DFT results

According to r²SCAN, YLi3 (Fm-3m) has a mean atomic volume of 24 A^3/atom.
At the GGA-PBEsol level, FePtNi$_2$ (Pmm2, #25) ([100] axis strained uniaxially by +0.75%) shows a mean atomic volume of 12 A^3/atom.
At the GGA-PBE level, WMoSe2Te2 (P-6m2) (+2.4% biaxial strain in the (0001) plane) (remark: doubtful: it includes the strain energy of another functional's geometry) shows an E$_{strained}$ − E$_{unstrained}$ of -18.01 meV atom⁻¹.
At the LAK level, ordered PtGe$_{0.25}$Si$_{0.75}$ (Pm, #6) (remark: doubtful: it includes the strain energy of another functional's geometry) shows a formation energy per atom of -0.5 eV atom⁻¹.
According to DFT-LDA, CaAgAs (P6$_3$/mmc, #194) (constrained to the SrAgAs lattice) (remark: doubtful) has an average DOS within approximately ±0.2 eV of the Fermi level of 0.036 states/eV per atom.
At the GGA-PBE level, ordered Sn$_{0.375}$Ge$_{0.375}$Si$_{0.25}$ (P3m1, #156) shows a mean atomic volume of 27 A^3/atom.
At the PET-OMAD-S (machine-learned potential) level, In$_2$AlAs$_3$ (P$\bar{3}$m1, #164) shows a single-crystal elastic constant C44 of 41.17 GPa.
According to MACE-MPA-0 (machine-learned potential), W$_2$Mn$_3$Si (P6$_3$/mmc, #194) ([0001] axis strained uniaxially by -3.6%) has an E$_{strained}$ − E$_{unstrained}$ of 14.16 meV atom⁻¹ and a uniaxial normal stress (compression negative) of -10.37 GPa.